Simulation summary

We ran DFT (LDA) on the (10-10) surface of NiAs-type palladium monotelluride (slab thickness = 14.4 Å) (remark: doubtful: it includes the strain energy of another functional's geometry) and found that its surface energy σ is 0.69 J/m².
We ran DD-r2SCANH on orthorhombic potassium monophosphide (KP) (P2_12_12_1) and found that its computed widest DOS gap near the Fermi level EF is 2.221 eV and its computed electronic gap between occupied and empty levels is 2.221 eV.
We ran DFT-PBEsol on In substituting for Mg in MgPtO3 (R3c) (1 in 8) (remark: doubtful) and found that its cell spin magnetic moment is 0.354 Bohr magnetons and its maximum site-projected spin moment is 0.033 Bohr magnetons.
When orthorhombic U4B3C5 (Pmm2) is calculated with SCAN, the average DOS within approximately ±0.4 eV of the Fermi level is 1.121 states/eV per atom.